Cu₂GeS₃ in Imm2, No. 44 | DFT (PBEsol) | V/N 18.1 Å3/atom
K2CP2 in I4/mmm | DFT (PBEsol) | V/N 36.8 Å3/atom